Simulation summary

Calculations on the reaction C6H12BO3* + H* → C6H13BO3 at a full inhibitor layer of pinacolborane (bound by HBpin + H* → BC6H12O2* + H2; 3.3 per nm²) on amorphous HfO2 with 6.7 OH per nm² (1.19 nm² cell) with HSE06-D3(BJ)//r²SCAN+rVV10 (remark: r2SCAN+rVV10 missed its lab check on layers' densities and losses; one patch of a glass that a learned potential made) yield an E$_{a}$ of 1.19 eV, a ΔE$_{rxn}$ (adsorbed products) of 0.81 eV, a reaction energy to the separated products of 2.16 eV and an energy required to desorb the gaseous product of 1.35 eV.

With LAK on r²SCAN geometries, we obtain for an In atom (bonded to 4 O; to 5 O without the defect; 2.86 Å from the defect) at an O vacancy (charge +2; the missing O was bonded to 2 In and 1 Zn; nearest metals Zn at 2.4 Å, Zn at 2.8 Å, In at 2.9 Å, Ga at 3.9 Å and Zn at 4.0 Å) in a-InGaZnO$_{4}$ at a low density of 4.75 g/cm³ (remark: such values missed their lab check, which had only other elements; a learned potential made the glass; includes a lasting rearrangement of the glass; the sign means little, as η is near 1) a QCC C_Q for In-115 of 245 MHz.

With r²SCAN ΔSCF on r²SCAN+rVV10 geometries, we obtain for a Cl atom (in Cl3Hf; bonded to Hf) of the adsorbed product of the step HfCl4 → HfCl3* + Cl* on bare (0001) surface of α-Al$_{2}$O$_{3}$ (adsorbate coverage of 0.73 per nm²) (remark: its lab check passed, but had no case like this; the product may have lower forms) an E$_{B}$(Cl 2p3/2) (adsorbate-free surface E$_{vac}$ = 0, calibrated to one experimental line) of 203.43 eV.

Calculations on a Cl atom (bonded to 3 Mo of the surface) of reacted HfCp2Cl2 (split into C10H9ClHf (on Mo), H (on Mo) and Cl (on Mo)) on bare Mo(110) surface (adsorbate coverage of 0.89 per nm²) with r²SCAN+rVV10 (remark: other products may be lower) yield a shortest Cl–Mo bond length to the surface of 2.50 Å, a length of the longest bond from chlorine to surface molybdenum of 2.63 Å and a height relative to the topmost heavy atom of the surface before adsorption of 2.0 Å.